DFT results

compound; symmetry; system; functional; remark; result; experiment
ZnSiAs₂; R3m; at 6 GPa; DFT-LDA; -; computed band gap 0.00 eV; ZnSiAs2 (chalcopyrite, I-42d) at ambient pressure: band gap = 1.7 eV (298 K)
Ca₃In₂Al; P4/mmm; -; SCAN; -; computed band gap 0.00 eV; -
KNa₂As; Pmmn; -; r2SCAN meta-GGA; -; mean electron effective mass 0.12 electron masses; -
Ru₂Si; Fm3̄m; -; HSE06 hybrid DFT; without LO-TO splitting; highest zone-center phonon frequency 403 cm⁻¹; -
LuNbSe₄; C2/c; -; N12; -; formation energy -0.94 eV per atom; -
LaBiAl₂O₆; R3; -; DFT-LDA; -; volume 10.6 Å³ per atom; -
Cu₃Sn; P6₃/mmc; -2% biaxial strain in the (0001) plane; r2SCAN meta-GGA; -; strain normal to the (0001) plane 2.197 %; -
NbNi₂Si₂; P4/mbm; -; DFT (PBEsol); -; "lowest optical phonon at the zone centre (negative if imaginary) 77.32 cm⁻¹; resistivity from phonons at 300 K (in the basal plane) 48.05 μΩ cm; resistivity from phonons at 300 K (along c) 19.20 μΩ cm; electron-phonon coupling constant λ 0.619; electrons' mean free path at 300 K 4.295 nm"; -
NaICl; P1; -; DFT (PBEsol); -; formation energy -1.16 eV per atom; -
InGa6As7; I-4m2; -; HISS; -; computed smallest direct gap 1.502 eV; -
ZrIn₂Al; I4̄m2; -; DFT (PBEsol); -; formation energy -0.31 eV per atom; -
Sr₃AsFBr₂; P4/mmm; -; DFT (PBEsol); -; volume 31.4 Å³ per atom; -